Simulation summary

When orthorhombic SrCo2GaN [Cmcm] is calculated with DFT-r2SCAN, the Sr 4d contribution to N(EF) in states per eV per Sr atom is 0.21, the Co 3d contribution to N(EF) in states per eV per Co atom is 1.02, the Ga 4s contribution to N(EF) in states per eV per Ga atom is 0.027, the Ga 4p contribution to N(EF) in states per eV per Ga atom is 0.28 and the N 2p contribution to N(EF) in states per eV per N atom is 0.19.
When orthorhombic ZrMn5Ga7 [Imm2] is calculated with DFT-r2SCAN, the Zr 4d contribution to N(EF) in states per eV per Zr atom is 0.73, the Mn 3d contribution to N(EF) in states per eV per Mn atom is 0.61, the Ga 4s contribution to N(EF) in states per eV per Ga atom is 0.038 and the Ga 4p contribution to N(EF) in states per eV per Ga atom is 0.19.